{"compound": "Ta₃Nb₂N₅", "space_group": "No. 187", "system": "neutral vacant N site (next to 6 Nb), 40-atom host supercell, chemical potentials taken from the elemental phases", "method": "DFT (PBEsol)", "defect formation energy [eV]": 4.79}
{"compound": "SrMoF₆", "space_group": "No. 149", "system": "neutral Li interstitial, 24-atom host supercell, chemical potentials taken from the elemental phases", "method": "r2SCAN meta-GGA", "defect formation energy [eV]": -3.05}
{"compound": "Ba₂Ag₂AsSb", "space_group": "No. 187", "system": "neutral vacant Ba site, 24-atom host supercell, chemical potentials taken from the elemental phases", "method": "r2SCAN+D4", "remark": "doubtful", "defect formation energy [eV]": 4.33}
{"compound": "SrMg2Zn9", "space_group": "C2/m", "system": "neutral Zn vacancy (site 2 of 3), 36-atom cell, from the pure elements", "method": "HSE06 hybrid DFT", "remark": "doubtful: it includes the strain energy of another functional's geometry", "defect formation energy [eV]": 0.35}